{"compound": "tetragonal MgMn₂FeC", "space_group": "P4/mmm", "method": "r²SCAN", "computed Eg [eV]": 0.00}
{"compound": "trigonal KMn₂SnBr₈", "space_group": "P3̄", "method": "r²SCAN+U+rVV10", "size of the spin moment per manganese atom with spin-orbit interaction included [μ_B]": 4.33, "size of the spin moment per tin atom with spin-orbit interaction included [μ_B]": 0.20, "total spin magnetic moment with spin-orbit coupling [μB per formula unit]": 9.01}
{"compound": "monoclinic Hf₄Ir₂In₅", "space_group": "P2/m", "method": "r²SCAN", "interband imaginary permittivity ε″ at 0.5 eV": 54, "interband imaginary permittivity ε″ at 0.75 eV": 45, "interband imaginary permittivity ε″ at 1 eV": 38, "interband imaginary permittivity ε″ at 1.25 eV": 33, "interband imaginary permittivity ε″ at 1.5 eV": 30, "interband imaginary permittivity ε″ at 2 eV": 21}
{"compound": "NiPdSn", "space_group": "P21/m", "method": "r²SCAN", "reflectance (λ = 450 nm) [%]": 49, "reflectance (λ = 550 nm) [%]": 57, "reflectance (λ = 633 nm) [%]": 61, "reflectance (λ = 650 nm) [%]": 62}